Simulation summary

Calculations on the (100) surface of YRu2Ge2 [I4/mmm] (8.4 Å film) with PBEsol yield a surface energy σ of 2.15 J m⁻².
Calculations on hexagonal Co2PdNi(11-20) [P-6m2] (5.1 Å thick layer) with r²SCAN yield a surface energy σ of 2.01 J m⁻².
With r²SCAN, we obtain for trigonal Hf3TiAs4(11-20) [P3m1] (5.6 Å thick layer) a surface energy σ of 1.55 J m⁻².
With LDA, we obtain for cubic NaTl2AlF6(110) [Fm-3m] (5.9 Å thick layer) (remark: doubtful: it includes the strain energy of another functional's geometry) a surface energy σ of 0.48 J m⁻².
Calculations on the (001) surface of AuIn [Cmcm] (6.4 Å film) with r²SCAN yield a surface energy σ of 0.83 J m⁻².
Calculations on triclinic In2Al2AsSb3(010) [P1] (6.6 Å thick layer) with HSE06 yield a surface energy σ of 0.54 J m⁻².
With r²SCAN, we obtain for trigonal IrCu2(0001) [P-3m1] (18.8 Å thick layer) a surface energy σ of 1.93 J m⁻².
Calculations on rhombohedral Ca2AuO2Br(11-20) [R-3m] (5.7 Å thick layer) with WC (remark: doubtful: it includes the strain energy of another functional's geometry) yield a surface energy σ of 0.86 J m⁻².
Calculations on the (100) surface of Sc4GeO8 [C2/m] (5.0 Å film) with PBEsol yield a surface energy σ of 1.07 J m⁻².
With MS-B86bl, we obtain for trigonal KAsSeO6(11-20) [P312] (4.8 Å thick layer) (remark: doubtful: it includes the strain energy of another functional's geometry) a surface energy σ of 0.20 J m⁻².
Calculations on rhombohedral ZnInAsSe(11-20) [R3m] (12.5 Å thick layer) with HSE06 yield a surface energy σ of 0.41 J m⁻².
Calculations on tetragonal HfIr2In(100) [I4/mmm] (4.3 Å thick layer) with PBEsol yield a surface energy σ of 2.09 J m⁻².
Calculations on rhombohedral CaCu2Al(11-20) [R-3m] (12.6 Å thick layer) with PBEsol yield a surface energy σ of 1.32 J m⁻².
Calculations on the (010) surface of Mg2ZnO3 [Cmmm] (12.7 Å film) with rigid-ion Morse (force field) yield a surface energy σ of 1.07 J m⁻².
Calculations on cubic LiNi2Si(110) [Fm-3m] (9.7 Å thick layer) with HSE06 (remark: doubtful: it includes the strain energy of another functional's geometry) yield a surface energy σ of 1.31 J m⁻².
With r²SCAN, we obtain for chalcopyrite GaAlAs2(110) [I-42d] (18.0 Å thick layer) a surface energy σ of 0.81 J m⁻².